First-principles data

TiNbGe$_{2}$Si$_{2}$ (space group C2), (100) slab, film thickness 8.5 Å by PBEsol -> DOS near E$_{F}$ (about ±0.2 eV) 0.583 states/eV per atom
RuFeSi (space group Cmcm), (100) surface, 5.7 Å film by HSE06 -> DOS near E$_{F}$ (about ±0.2 eV) 0.328 states/eV per atom, spin polarization near E$_{F}$ 33.48 %, maximum spin magnetic moment on a single atom 3.303 μ_B
Ni$_{2}$Si (space group Fm$\bar{3}$m), (111) slab, film thickness 12.1 Å by r²SCAN -> DOS near E$_{F}$ (about ±0.2 eV) 0.452 states/eV per atom
SrAgCu (space group I-4m2) by HISS -> DOS near E$_{F}$ (about ±0.2 eV) 0.348 states/eV per atom
RhCo, (110) film, about 9 Å thick ({100} on the underlying cubic axes) by MS-B86bl -> DOS near E$_{F}$ (about ±0.2 eV) 1.110 states/eV per atom, spin polarization near E$_{F}$ -15.74 %, maximum spin magnetic moment on a single atom 2.078 μ_B
In$_{3}$Se$_{2}$S$_{2}$ (space group C2/m), (010) slab, film thickness 3.9 Å by PBEsol -> DOS near E$_{F}$ (about ±0.2 eV) 0.634 states/eV per atom
Sc$_{2}$RuNi (space group P4/mmm) by PBEsol -> DOS near E$_{F}$ (about ±0.2 eV) 0.413 states/eV per atom, arithmetic mean of the Voigt and Reuss shear moduli 63.63 GPa, Hill-averaged Young's modulus 165.1 GPa, elastic stiffness coefficient c$_{11}$ 247.0 GPa, elastic stiffness coefficient c$_{12}$ 88.09 GPa, elastic stiffness coefficient c$_{13}$ 81.08 GPa
In$_{3}$Te$_{2}$, (11$\bar{2}$0)-oriented film, approximately 9 Å thick by vdW-DF3-opt2 -> DOS near E$_{F}$ (about ±0.2 eV) 0.389 states/eV per atom
Hf$_{3}$PtAl$_{3}$Ge$_{2}$ (space group P$\bar{6}$2m), (10$\bar{1}$0) slab, film thickness 5.9 Å by HSE06 -> DOS near E$_{F}$ (about ±0.2 eV) 0.412 states/eV per atom
1T'-WTe$_{2}$ (space group P2$_{1}$/m), atomically thin sheet, 4-layer stack by r2SCAN+rVV10 -> DOS near E$_{F}$ (about ±0.2 eV) 0.158 states/eV per atom
Y$_{4}$AuAl$_{3}$ (space group P4/mmm), (110) slab, film thickness 10.1 Å by HSE06 -> DOS near E$_{F}$ (about ±0.2 eV) 0.461 states/eV per atom
Fe$_{8}$Si (space group I4/mmm) by HSE06 -> DOS near E$_{F}$ (about ±0.2 eV) 0.408 states/eV per atom, spin polarization near E$_{F}$ -55.46 %, maximum spin magnetic moment on a single atom 2.885 μ_B
ScNi$_{2}$Ga (space group Fm$\bar{3}$m), (110) slab, film thickness 4.2 Å by HSE06 -> DOS near E$_{F}$ (about ±0.2 eV) 0.422 states/eV per atom
Co$_{2}$GaGe$_{2}$ (space group P$\bar{3}$m1), (0001) slab, film thickness 4.7 Å by r²SCAN -> DOS near E$_{F}$ (about ±0.2 eV) 0.688 states/eV per atom
CaTcF6 (space group Fm-3m) by r²SCAN -> DOS near E$_{F}$ (about ±0.2 eV) 1.927 states/eV per atom
Y$_{3}$PdCu$_{2}$ (space group P4/mmm) by HISS -> DOS near E$_{F}$ (about ±0.2 eV) 0.607 states/eV per atom
YAu$_{2}$Ga$_{2}$ (space group P4/nmm), (100) slab, film thickness 6.4 Å by MS1 -> DOS near E$_{F}$ (about ±0.2 eV) 0.679 states/eV per atom
Sc3Rh2, (0001) film, about 11 Å thick, with Zr for the outermost Sc by MS1 -> DOS near E$_{F}$ (about ±0.2 eV) 0.715 states/eV per atom
NiTi (space group Pnma) by v2-sregTM -> DOS near E$_{F}$ (about ±0.2 eV) 0.903 states/eV per atom
TiIr$_{8}$ (space group I4/mmm) by LDA -> DOS near E$_{F}$ (about ±0.2 eV) 1.020 states/eV per atom
TiTaNb$_{3}$ (space group C2/m) by PBEsol -> DOS near E$_{F}$ (about ±0.2 eV) 1.522 states/eV per atom, arithmetic mean of the Voigt and Reuss shear moduli 40.87 GPa, Hill-averaged Young's modulus 113.6 GPa, ν$_{H}$ 0.390, aggregate compressional wave velocity V$_{P}$ 4.824 km/s, v$_{t}$ (polycrystal) 2.050 km/s
PtNi$_{2}$Al$_{3}$ (space group P$\bar{3}$m1), (10$\bar{1}$0) slab, film thickness 10.8 Å by TM -> DOS near E$_{F}$ (about ±0.2 eV) 0.501 states/eV per atom
Mo6Ag (space group Fmmm) by PBEsol -> DOS near E$_{F}$ (about ±0.2 eV) 0.614 states/eV per atom
CaNiO$_{3}$ (space group I4/mcm), (100) slab, film thickness 10.1 Å by r²SCAN (remark: doubtful) -> DOS near E$_{F}$ (about ±0.2 eV) 0.333 states/eV per atom